Simulation summary

LuLa$_3$Te$_2$SeS (Pm) was studied in r²SCAN, where its mean nearest-neighbour (NN) distance of lanthanum for a coordination number of 6 equals 3.120 Å and its mean nearest-neighbour (NN) distance of lutetium for a coordination number of 6 equals 2.957 Å.